Simulation summary

Sn4S7Te (R3m) by PET-OMat-S (machine-learned potential) -> elastic stiffness coefficient c44 20.60 GPa, isotropic Poisson ratio (VRH) 0.228, polycrystalline longitudinal elastic wave velocity vl 3.857 km/s, transverse elastic wave velocity in the polycrystal 2.291 km/s, Debye temperature from elastic constants 256.5 K
MgTiPtZn (F-43m) by SOGGA11 -> elastic stiffness coefficient c44 80.69 GPa, isotropic Poisson ratio (VRH) 0.321, polycrystalline longitudinal elastic wave velocity vl 4.602 km/s, transverse elastic wave velocity in the polycrystal 2.361 km/s, Debye temperature from elastic constants 311.2 K
AlPt2TiLa (I-4m2, #119) by MACE-MPA-0 (machine-learned potential) -> elastic stiffness coefficient c44 26.47 GPa, isotropic Poisson ratio (VRH) 0.394, polycrystalline longitudinal elastic wave velocity vl 3.773 km/s, transverse elastic wave velocity in the polycrystal 1.576 km/s, Debye temperature from elastic constants 194.7 K
Bi4As2S3 (P-3m1, #164) by PET-MAD-S 1.6+D3(BJ) (machine-learned potential) -> elastic stiffness coefficient c44 25.79 GPa, isotropic Poisson ratio (VRH) 0.279
TiZrNSe (P-6m2, #187) by MACE-MPA-0 (machine-learned potential) -> elastic stiffness coefficient c44 80.95 GPa, isotropic Poisson ratio (VRH) 0.287, polycrystalline longitudinal elastic wave velocity vl 6.014 km/s, transverse elastic wave velocity in the polycrystal 3.286 km/s, Debye temperature from elastic constants 445.2 K
Ga4Al3P3Sb4 (R3m) by DFT-PBEsol -> elastic stiffness coefficient c44 30.95 GPa, isotropic Poisson ratio (VRH) 0.269, Vickers hardness (empirical model) 5.089 GPa, polycrystalline longitudinal elastic wave velocity vl 4.893 km/s, transverse elastic wave velocity in the polycrystal 2.749 km/s, Debye temperature from elastic constants 311.5 K
SnAlV4C2 (P-6m2, #187) by PET-MAD-S 1.6 (machine-learned potential) -> elastic stiffness coefficient c44 117.5 GPa, isotropic Poisson ratio (VRH) 0.212, polycrystalline longitudinal elastic wave velocity vl 6.933 km/s, transverse elastic wave velocity in the polycrystal 4.191 km/s, Debye temperature from elastic constants 591.8 K
Sc2CuLiTe4 (I-42m, #121) by SevenNet-0 (machine-learned potential) -> elastic stiffness coefficient c44 11.71 GPa, isotropic Poisson ratio (VRH) 0.390, polycrystalline longitudinal elastic wave velocity vl 3.299 km/s, transverse elastic wave velocity in the polycrystal 1.403 km/s, Debye temperature from elastic constants 147.5 K
LiGaSe2 (lithium gallium selenide) (P3m1, #156) by DFT-PBEsol -> elastic stiffness coefficient c44 8.81 GPa, isotropic Poisson ratio (VRH) 0.331, polycrystalline longitudinal elastic wave velocity vl 3.528 km/s, transverse elastic wave velocity in the polycrystal 1.772 km/s, Debye temperature from elastic constants 208.3 K
Cu3Te2 (P-3m1, #164) by PET-OMAD-S (machine-learned potential) -> elastic stiffness coefficient c44 29.61 GPa, isotropic Poisson ratio (VRH) 0.368, polycrystalline longitudinal elastic wave velocity vl 3.655 km/s, transverse elastic wave velocity in the polycrystal 1.672 km/s, Debye temperature from elastic constants 210.2 K
AlTa (P-6m2, #187) by PET-OMAD-S (machine-learned potential) -> elastic stiffness coefficient c44 108.0 GPa, isotropic Poisson ratio (VRH) 0.291, polycrystalline longitudinal elastic wave velocity vl 5.094 km/s, transverse elastic wave velocity in the polycrystal 2.767 km/s, Debye temperature from elastic constants 359.4 K
ZnCuCdAu (F-43m, #216) by DFT-PBEsol -> elastic stiffness coefficient c44 66.89 GPa, polarization-averaged intraband plasma energy 8.985 eV, bulk resistivity × MFP, directional mean 8.406 10⁻¹⁶ Ω m², isotropic Poisson ratio (VRH) 0.422
Ga2Au2La (I4/mmm, #139) by PET-OMat-S (machine-learned potential) -> elastic stiffness coefficient c44 26.46 GPa, isotropic Poisson ratio (VRH) 0.360, polycrystalline longitudinal elastic wave velocity vl 3.353 km/s, transverse elastic wave velocity in the polycrystal 1.567 km/s, Debye temperature from elastic constants 189.1 K
Zn6ZrY (P-6m2, #187) by MACE-MPA-0 (machine-learned potential) -> elastic stiffness coefficient c44 41.25 GPa, isotropic Poisson ratio (VRH) 0.320, polycrystalline longitudinal elastic wave velocity vl 4.138 km/s, transverse elastic wave velocity in the polycrystal 2.128 km/s, Debye temperature from elastic constants 273.0 K
AlV4C2P (P-6m2, #187) by PET-OMAD-S (machine-learned potential) -> elastic stiffness coefficient c44 161.6 GPa, isotropic Poisson ratio (VRH) 0.236, polycrystalline longitudinal elastic wave velocity vl 8.126 km/s, transverse elastic wave velocity in the polycrystal 4.774 km/s, Debye temperature from elastic constants 702.9 K
BaCa2As2 (P-3m1) by PET-OMAD-S (machine-learned potential) -> elastic stiffness coefficient c44 28.04 GPa, isotropic Poisson ratio (VRH) 0.265, polycrystalline longitudinal elastic wave velocity vl 4.059 km/s, transverse elastic wave velocity in the polycrystal 2.295 km/s, Debye temperature from elastic constants 239.6 K